First-principles data

## strontium cobalt tantalum oxide Sr2CoTaO6 in C2/m
r2SCAN+U results
nearest neighbours (Co–O): 1.92 Å
nearest neighbours (Ta–O): 1.97 Å
nearest neighbours (Sr–O): 2.73 Å

## Ta-Rh-Pt compound Ta4RhPt3 in C2/m
r2SCAN meta-GGA results
bulk modulus: 265 GPa

## chromium rhodium nitride Cr2RhN in P-6m2
r2SCAN meta-GGA results
nearest neighbours (Cr–N): 2.03 Å
nearest neighbours (Cr–Rh): 2.67 Å

## Sc-Ti-Au-Al compound ScTiAu4Al2 in P4/mmm
r2SCAN meta-GGA results
states at the Fermi level: 0.31 per eV per atom

## BaYF5 in P4/mmm
r2SCAN meta-GGA results
elastic constant (C11): 188 GPa
elastic constant (C12): 66.8 GPa
elastic constant (C13): 59.0 GPa
elastic constant (C33): 129 GPa
elastic constant (C44): 46.9 GPa
elastic constant (C66): 53.5 GPa

## lanthanum technetium oxide LaTc3O12 in R3c
r2SCAN meta-GGA results
mean Bader charge (La): 2.28 e
mean Bader charge (Tc): 2.60 e
mean Bader charge (O): -0.84 e

## barium indium gallium oxide Ba2InGaO5 in Imma
r2SCAN shifted to the HSE06 gap results
refractive index at 589 nm (along a): 1.97
refractive index at 589 nm (along b): 1.99
refractive index at 589 nm (along c): 1.99

## Sr2Mg2GeSi in P4mm
r2SCAN meta-GGA results
formation energy: -0.6 eV per atom

## La-Zn-In compound La2ZnIn8 in P4/mmm
r2SCAN meta-GGA results
shear modulus: 22.2 GPa
Young's modulus: 58.6 GPa
Poisson ratio: 0.32
density: 7.28 g/cm³
hydrostatic bulk modulus: 53.5 GPa
universal anisotropy index: 0.08

## Sc-Au-Zn-Al compound ScAuZnAl in F-43m
r2SCAN meta-GGA results
elastic constant (C11): 138 GPa
elastic constant (C12): 102 GPa
elastic constant (C44): 60.5 GPa

## zinc indium chromium sulfide ZnInCrS4 in Imma
r2SCAN meta-GGA results
mean spins with what they induce (Cr): 3 μB

## strontium nickel cobalt fluoride SrNiCo2F8 in P2/m
r2SCAN+U results
bulk over shear modulus: 2.20
longitudinal sound speed: 4.85 km/s
transverse sound speed: 2.58 km/s
mean sound speed: 2.89 km/s
Debye temperature: 365 K
minimum lattice thermal conductivity: 1.0 W/(m K)

## Cd3TeSe2 in Fdd2
r2SCAN+rVV10 results
field gradient Vzz (Te): -2.42 ×10²¹ V/m²
field gradient's asymmetry (Te): 0.28

## Ca-Au-Ga-Al compound Ca2Au4Ga3Al in P-4m2
r2SCAN meta-GGA results
shear modulus: 25.6 GPa
Young's modulus: 70.0 GPa
Poisson ratio: 0.37
density: 9.08 g/cm³
hydrostatic bulk modulus: 85.7 GPa
universal anisotropy index: 0.25

## La-Cu-Al compound La3Cu2Al4 in C2/m
r2SCAN meta-GGA results
formation energy: -0.4 eV per atom

## Mg2ZnAsN in P4/mmm
r2SCAN shifted to the HSE06 gap results
computed onset above band gap: 0.35 eV
onset of direct absorption at 10 per μm: 2.38 eV
direct absorption at 589 nm: 8.2 per μm
efficiency of an ideal solar cell 0.5 μm thick by direct absorption: 16.9 %